Computed values

Q: What does r2SCAN meta-GGA give for Ni4Pd5 (space group #71)?
A: The average Bader volume of Ni is 11.0 Å³ and the average Bader volume of Pd is 15.1 Å³.

Q: What does r2SCAN+U give for LiMnV(PO4)3 (space group P-1)?
A: The average Bader volume of Li is 3.4 Å³, the average Bader volume of Mn is 7.7 Å³, the average Bader volume of V is 6.2 Å³, the average Bader volume of P is 2.8 Å³ and the average Bader volume of O is 15.6 Å³.

Task: estimate the r2SCAN meta-GGA result for Pd2Ag5Al (space group #55).
Answer: average Bader volume of Pd 19.1 Å³, average Bader volume of Ag 16.6 Å³ and average Bader volume of Al 8.4 Å³

Task: estimate the r2SCAN meta-GGA result for SrPdAgSb2 (space group #129).
Answer: average Bader volume of Sr 20.2 Å³, average Bader volume of Pd 22.9 Å³, average Bader volume of Ag 22.7 Å³ and average Bader volume of Sb 28.7 Å³

Task: estimate the r2SCAN+U result for Sr4Ni3O9 (space group P321).
Answer: average Bader volume of Sr 15.8 Å³, average Bader volume of Ni 8.0 Å³ and average Bader volume of O 12.6 Å³

Task: estimate the r2SCAN+U result for Ni5HfO4(BO3)2 (space group #62).
Answer: average Bader volume of Ni 8.8 Å³, average Bader volume of Hf 9.7 Å³, average Bader volume of B 1.6 Å³ and average Bader volume of O 11.9 Å³

Q: What does r2SCAN meta-GGA give for Zr6RuSe2 (space group #189)?
A: The average Bader volume of Zr is 17.5 Å³, the average Bader volume of Ru is 25.2 Å³ and the average Bader volume of Se is 24.4 Å³.

Task: estimate the r2SCAN meta-GGA result for Sc3BS6 (space group #36).
Answer: average Bader volume of Sc 10.4 Å³, average Bader volume of B 4.0 Å³ and average Bader volume of S 25.2 Å³

Q: What does r2SCAN meta-GGA give for Rh2PdAl3 (space group #123)?
A: The average Bader volume of Rh is 21.9 Å³, the average Bader volume of Pd is 21.0 Å³ and the average Bader volume of Al is 5.5 Å³.

Task: estimate the r2SCAN+U result for Ba2AcUO6 (space group P21/c).
Answer: average Bader volume of Ba 24.7 Å³, average Bader volume of Ac 21.6 Å³, average Bader volume of U 15.4 Å³ and average Bader volume of O 16.0 Å³

Q: What does r2SCAN meta-GGA give for Ca5MgZn6 (space group #71)?
A: The average Bader volume of Ca is 15.2 Å³, the average Bader volume of Mg is 8.1 Å³ and the average Bader volume of Zn is 32.1 Å³.

Q: What does r2SCAN meta-GGA give for Mg2AgZn (space group #123)?
A: The average Bader volume of Mg is 6.3 Å³, the average Bader volume of Ag is 30.6 Å³ and the average Bader volume of Zn is 27.5 Å³.

Q: What does r2SCAN meta-GGA give for Ag3BiO4 (space group #218)?
A: The average Bader volume of Ag is 16.5 Å³, the average Bader volume of Bi is 18.0 Å³ and the average Bader volume of O is 11.9 Å³.

Q: What does r2SCAN meta-GGA give for AgNpTiO6 (space group P-31c)?
A: The average Bader volume of Ag is 17.6 Å³, the average Bader volume of Np is 13.6 Å³, the average Bader volume of Ti is 7.0 Å³ and the average Bader volume of O is 13.7 Å³.

Q: What does r2SCAN+U give for Pb2VO(AsO4)2 (space group #14)?
A: The average Bader volume of Pb is 20.3 Å³, the average Bader volume of V is 7.2 Å³, the average Bader volume of As is 7.6 Å³ and the average Bader volume of O is 13.8 Å³.

Q: What does r2SCAN meta-GGA give for Y2Pd3PtSi4 (space group #115)?
A: The average Bader volume of Y is 15.1 Å³, the average Bader volume of Pd is 20.4 Å³, the average Bader volume of Pt is 22.7 Å³ and the average Bader volume of Si is 14.2 Å³.